Simulation summary

| crystal | system | theory | remark | result |
|---|---|---|---|---|
| glassy InGaZnO4 | Ga atom (bonded to 4 O; 2.81 Å from the defect) at an O vacancy holding two H (charge 0; as two H on metals; the missing O was bonded to 2 In and 1 Ga; nearest metals In at 2.0 Å, Ga at 2.0 Å, In at 2.9 Å, Ga at 3.6 Å and Ga at 3.9 Å) | HSE06 on r²SCAN geometries | such values missed their lab check; a learned potential made the glass; includes a lasting rearrangement of the glass | ⁷¹Ga quadrupole coupling constant (C_Q) -8.7 MHz |
| glassy Ga2O3 | Ga atom (with a share of the trapped electrons; neighbours O at 1.88, 1.88 and 1.94 Å; nearest metal Ga at 2.46 Å; 1.31 Å from the defect) at an O vacancy holding one H (charge -1; as H on metal; the missing O was bonded to 3 Ga; nearest metals Ga at 1.3 Å, Ga at 1.8 Å, Ga at 2.5 Å, Ga at 3.0 Å and Ga at 3.1 Å) | LAK on r²SCAN geometries | such values missed their lab check; a learned potential made the glass; metals trap two of the electrons, and in HSE06 such forms are almost never as stable as charge +1 | ⁷¹Ga quadrupole coupling constant (C_Q) -18.4 MHz; quadrupole asymmetry parameter η 0.85 |
| amorphous In-Ga oxide (In:Ga = 1:1) | Ga atom (bonded to 5 O at 1.83 to 2.12 Å), defect-free, quenched sample 2 | r²SCAN with semicore states | such values missed their lab check; a learned potential made the glass | ⁷¹Ga quadrupole coupling constant (C_Q) -26.3 MHz |
| In-Ga-Zn oxide (amorphous, 2:1:2 metal atomic ratio) | Ga atom (bonded to 5 O at 1.88 to 2.11 Å), pristine, quenched model 3 | r²SCAN with semicore states | such values missed their lab check; a learned potential made the glass; the sign means little, as η is near 1 | ⁷¹Ga quadrupole coupling constant (C_Q) 4.0 MHz |